Simulation summary

the reaction Ti(CH3CH(CH3)O)4* → Ti(CH3CH(CH3)O)3(CH3C(CH3)O)* + H* on Si/Ti-terminated Ti5Si3(0001); harmonic transition-state theory on optB88-vdW//rev-vdW-DF2 (remark: the same calculation in rev-vdW-DF2 missed its lab check on barriers; the program warned about an electronic state); log₁₀ of the forward rate constant k_f (s⁻¹) at 200 °C 8.0; log₁₀ of the forward rate constant k_f (s⁻¹) at 300 °C 8.9; log₁₀ of the forward rate constant k_f (s⁻¹) at 400 °C 9.5; log10 of the reverse rate constant in s⁻¹ at 300 °C, per site at unit coverages 4.6; reactive sticking coefficient at 300 °C (log10) 0.0
neighbouring Nb_W + P_S defect pair in a free-standing 2H-WS2 monolayer; r2SCAN+rVV10 + spin-orbit coupling (remark: such values missed their lab check); (0/1−) level relative to the valence band maximum 0.43 eV; (0/1−) level's depth below the conduction band minimum 1.28 eV; CTL (0/-1) w.r.t. vacuum -5.29 eV; (1−/2−) level relative to the valence band maximum 1.52 eV; (1−/2−) level's depth below the conduction band minimum 0.19 eV; CTL (-1/-2) w.r.t. vacuum -4.20 eV
wurtzite AlN, Ge-O pair (Ge_Al–O_N), charge +1, spin 1/2, about Cs symmetry, nucleus: N with 1 Ge at 1.89 Å and 3 Al at 1.90 to 1.93 Å, 1.89 Å from the atom with the most spin, mean of 2 alike; r2SCAN on HSE06 geometries (remark: this charge is never the stable one; in a test radical the isotropic part was over 25% off the all-electron value); isotropic part of the nitrogen-14 hyperfine tensor 27.5 MHz; ¹⁴N anisotropic hyperfine constant b (A∥ = a + 2b) 4.59 MHz
non-crystalline In–Ga–Zn oxide with [In]:[Ga]:[Zn] = 1:1:2, Ga atom (with a share of the trapped electrons; neighbours O at 1.87, 1.90 and 1.90 Å; nearest metal Zn at 2.42 Å; 1.63 Å from the defect) at an O vacancy with one H 3.4 Å away (charge -1; as H on metal; the missing O was bonded to 1 Ga and 3 Zn; the metals nearest to the vacant site are Zn at 1.5 Å, Ga at 1.6 Å, Zn at 2.8 Å, Zn at 3.3 Å and Zn at 3.4 Å); LAK ΔSCF on r2SCAN geometries (remark: not checked against measurements; a learned potential made the glass; metals trap two of the electrons, and in HSE06 such forms are almost never as stable as charge +1; without the cell's charged background, about 0.2 eV higher per unit of positive charge); Ga 2p binding energy relative to the average for gallium in the defect-free film -0.76 eV
monoclinic ZrO2 (P21/c), Cl on O's site next to F on O's site, charge +1, spin 1/2, on the O site with 3 Zr at a mean 2.09 Å and the O site with 3 Zr at a mean 2.09 Å, about C1 symmetry, nucleus: Zr with 5 O at 2.11 to 2.21 Å, 1 F at 2.30 Å and 1 Cl at 2.45 Å, with the most spin; r2SCAN on HSE06 geometries (remark: hardly checked against measurements for such a metal; the orbital term is left out, and may be large; the isotropic part lacks core polarization; in a test radical the isotropic part was over 25% off the all-electron value); ⁹¹Zr dipolar hyperfine term T (A∥ = a_iso + 2T) 10.6 MHz
Zn2SiO4 in the amorphous state, reaction Zn-O + CH3OH → Zn-OCH3 + H-O of one molecule with one Zn-O bond, at one 2.11 Å bond picked as typical, with the attacked Zn bonded to 4 O, and the leaving O to 1 Si and 3 Zn at angles of 83°, 85° and 125° to the bond; transition-state theory on r2SCAN+rVV10 (remark: not checked against measurements; a learned potential made the glass; other bonds change too; the search is unsure in glasses with a metal; includes the molecule's move from another atom, where it may react more easily; a higher saddle may lie on the way; no tunnelling or back reaction); log10 of the rate constant in s⁻¹ from the pre-reaction complex at 400 °C 7.5; log10 of the rate constant in s⁻¹ from the pre-reaction complex at 900 °C 9.9
4H-SiC (P63mc), O on C's site next to S on C's site, 4H polytype, charge +1, spin 1/2, on the hexagonal site of C and the hexagonal site of C, about C1 symmetry, nucleus: Si with 3 C at 1.83 to 1.85 Å and 1 S at 2.18 Å, 3.05 Å from the atom with the most spin; r2SCAN on HSE06 geometries (remark: probably depends on the cell's size; sensitive to the k-mesh); ∫(ρ↑ − ρ↓) dV over the atom's Voronoi cell 0.062 electrons
one S_Si substitutional defect at 5.4 Å depth under the C49-TiSi2(021) surface with Si termination, axes a < c < b; RPBE on rescaled rev-vdW-DF2 geometries (remark: the same calculation in rev-vdW-DF2 missed its lab check on pure metals; the real surface would probably be partly covered by its own adatoms); incorporation energy of S in place of Si (vs. gaseous H2S less H2 for S, crystalline Si for the removed atom) 0.84 eV
wurtzite BeO (P63mc, hexagonal), Li-vacancy pair (Li_Be–V_Be), in its lowest form at each charge; DD-r2SCAN (remark: not checked against measurements); defect relaxation volume in charge state -1 at E_F = E_VBM 7.9 Å^3; relaxation volume in charge state -1 with the Fermi level at the conduction band minimum -0.3 Å^3; strain derivative of the defect formation energy, dE_f/dε, for biaxial tension in the (001) plane, q = -1, E_F at the VBM -290 meV/%; strain derivative of the defect formation energy for uniaxial stress along [100] (tensile strain positive), charge state -1, E_F at the VBM, minimum over defect orientations -139 meV/%; max ∂E_form/∂ε for [100] uniaxial stress, tension positive, maximum taken over orientations, charge state q = -1, ε_F = VBM -94 meV/%
perovskite cell of 8 SrTiO3 units with 4 of its strontium atoms replaced by barium, one quasi-random cell, (111) film at 0% biaxial strain, space group Cc, pseudocubic axes a ≤ b ≤ c; DFT-PBEsol (remark: not checked against measurements; for one orientation of the dopants); a-axis lattice constant 3.937 Å; b 3.942 Å; cell length c 3.942 Å; volume per formula unit 61.18 Å^3; average bond angle at the anions bridging octahedra 173.9 °
gas-phase ligand exchange Cu(acac)2 + SiH(CH3)3 → CuH(acac) + Si(CH3)3(OC(CH3)(CHC(CH3)(O))), acac: acetylacetonate; ωB97X-D3(BJ); activation entropy ΔS‡ at 298 K and 1 bar for the doublet pathway from isolated reactants -177.0 J/(mol K); ΔZPVE from the separated reactants to the doublet TS 2.8 kJ mol⁻¹
monoclinic HfO2 (P21/c), Ca on Hf's site next to Si on Hf's site, charge -1, spin 1/2, about C1 symmetry, nucleus: Hf with 7 O at 2.05 to 2.23 Å, 3.1 Å from the atom with the most spin; DD-PBE0 on HSE06 geometries (remark: this charge is never the stable one); ∫(ρ↑ − ρ↓) dV over the atom's Voronoi cell -0.004 electrons
non-crystalline In–Ga–Zn oxide with [In]:[Ga]:[Zn] = 5:1:3, O atom (neighbours Zn at 1.99 Å (which has 3 O), In at 2.13 Å (5 O), In at 2.25 Å (6 O), In at 2.41 Å (5 O); 2.51 Å from the defect) at an O vacancy (charge 0; the missing O was bonded to 2 In and 2 Zn; nearest metals Zn at 1.6 Å, Zn at 1.7 Å, In at 2.0 Å, In at 2.3 Å and Ga at 3.3 Å); r2SCAN with half a core hole (remark: such values missed their lab check; a learned potential made the glass; the structure isn't a minimum in HSE06); O K-edge XANES onset shift (same atom, with defect minus without) -0.72 eV; shift of the intensity-weighted mean energy of the O K-edge absorption vs. the same atom with the defect absent -0.33 eV
amorphous Ga-Zn oxide (Ga:Zn = 1:1), Ga atom (bonded to 4 O; 3.99 Å from the defect) at an O vacancy holding one H (charge -1; as H on metal; the missing O was bonded to 2 Ga and 2 Zn; nearest metals Ga at 1.1 Å, Ga at 1.7 Å, Zn at 2.3 Å, Zn at 2.4 Å and Zn at 3.5 Å); DFT-r2SCAN (remark: not checked against measurements; a learned potential made the glass; metals trap two of the electrons; without the cell's charged background, about 0.2 eV higher per unit of positive charge; with the core hole its sign may differ); initial-state Ga 1s core-level binding energy shift relative to the Ga average in the defect-free film -0.16 eV; Ga 1s binding energy shift without final-state effects, relative to the same atom in the absence of the defect -0.15 eV
cubic BN (F-43m) with Cd on 6.25% of the B sites (5.3×10²¹ cm⁻³), periodic array of neutral dopants, at the undoped r2SCAN lattice, no spin-orbit coupling; TASK on r2SCAN geometries (remark: not checked against measurements; its carriers are neither clearly free nor bound; the valence band edge is ill-defined); theoretical mean energy of the lowest minority-spin impurity band in the gap above the valence band edge 0.16 eV; theoretical minimum energy of the lowest spin-minority impurity band in the band gap, measured from the valence band maximum -0.06 eV; theoretical lowest minority-spin in-gap IB top above the VBM 0.96 eV; degree of occupation of the lowest minority-spin impurity band in the forbidden gap 96 %; cadmium share of the lowest minority-spin impurity-derived band in the band gap 24 %; lowest minority-spin in-gap IB weight on Cd's neighbors 47 %
aqueous cleavage of the Si-O bond of Si(SiH3)3-OH (a cluster model of silicon) by acid hydrolysis with H3O⁺, 3 further explicit waters, etchant at 1 mol/L, associative path; PBE0-D3(BJ)/SMD//B3LYP-D4 (remark: this method missed its lab check; rough, as its top isn't a saddle; probably too high, as the hydronium must stay beside the bond); activation free energy at 25 °C (largest rise from the reactants or any earlier minimum) 79.9 kJ mol⁻¹; log10 k (Eyring, per bond, k in s⁻¹, 25 °C, 1 M etchant) -1.2